amorphous In-Ga-Zn oxide (In:Ga:Zn = 3:1:1), O atom (bonded to 2 In, 1 Ga and 1 Zn; 3.51 Å from the defect) at an O vacancy (charge 0; the missing O was bonded to 2 In and 2 Zn; nearest metals Zn at 1.5 Å, In at 1.9 Å, In at 2.3 Å, Zn at 2.3 Å and Zn at 3.5 Å)
functional: LAK on r²SCAN geometries
remark: such values missed their lab check; a learned potential made the glass; it may ionize in a larger cell
nuclear quadrupole coupling constant C_Q of ¹⁷O: -1.29 MHz

excess Be atom in non-crystalline Ru80P20, relaxed from the largest voids, mean over sites
functional: PBEsol on r²SCAN geometries
remark: the same calculation in r2SCAN missed its lab check; a learned potential made the glass; single hops understate the barrier to diffusion
migration barrier of the lowest-energy single hop, relative to its starting site: 1.23 eV

aqueous conversion of [WF3(OH)3]²⁻ (octahedral, triplet) to [WOF3(OH)]²⁻ (square pyramidal, singlet), balanced by liquid water
functional: LC-ωPBE-D3(BJ)/SMD//B3LYP-D4 with no outer waters
remark: not checked against measurements
standard Gibbs energy change (ΔG°, 25 °C): 94.0 kJ/mol

cubic GaAs (gallium(III) arsenide) (space group F-43m, No. 216), Ni interstitial at the Ga core of the vacancy-type Frank partial, Burgers vector 1/3⟨111⟩, line along ⟨110⟩, fault plane (111), lowest core structure found, one defect per 16.0 Å of line
functional: r2SCAN
nearest-neighbour distance of Ni in the bulk, charge state 0: 2.39 Å
Löwdin charge of Ni in the bulk, charge state 0: 0.48 e
defect-induced volume change upon relaxation in the bulk, charge 0: 7.4 Å^3

gaseous OsI, name: osmium monoiodide
functional: binary-encounter-Bethe (BEB) theory on G0W0 levels//ωB97X-D3(BJ)
remark: not checked against measurements
Maxwellian-averaged ionization rate coefficient at an electron temperature of 2 eV: 1.2e-15 m³/s
Maxwellian-averaged ionization rate coefficient at an electron temperature of 3 eV: 7.1e-15 m³/s
Maxwellian-averaged ionization rate coefficient at an electron temperature of 5 eV: 3.4e-14 m³/s
Maxwellian-averaged ionization rate coefficient at an electron temperature of 10 eV: 1.3e-13 m³/s

triclinic ordered GeSe0.25S0.75 (space group P-1, No. 2), arsenic-on-sulfur substitution (As_{S}), an ordered alloy, on the 2i site with 3 Ge neighbours at a mean 2.44 Å, with the pure elements as reservoirs
functional: HSE06
remark: not checked against measurements
defect formation energy E^f for a mid-gap Fermi level: 0.98 eV
most stable charge state with the Fermi level at midgap: -1 e
defect formation energy at the valence band maximum (q = +1): 1.46 eV
defect formation energy at the valence band maximum (q = 0): 1.57 eV
defect formation energy at the valence band maximum (q = -1): 1.80 eV

diamond-cubic Ge (space group Fd-3m), Pt on Ge's site, at the measured lattice, charge +1, spin 1/2, about C3v symmetry, nucleus: Ge with 4 Ge at 2.45 to 2.46 Å, 6.21 Å from the atom with the most spin, mean of 3 alike
functional: DD-PBE0 on HSE06 geometries
remark: sensitive to the k-mesh
spin density integrated over the atom's Voronoi cell: 0.019 electrons

amorphous In-Ga-O with In:Ga = 2:1, O atom (bonded to 2 In and 1 Ga at 1.84 to 2.11 Å), defect-free, quenched sample 3
functional: LAK on r²SCAN geometries
remark: such values missed their lab check; a learned potential made the glass; the sign means little, as η is near 1
nuclear quadrupole coupling constant C_Q of ¹⁷O: -3.79 MHz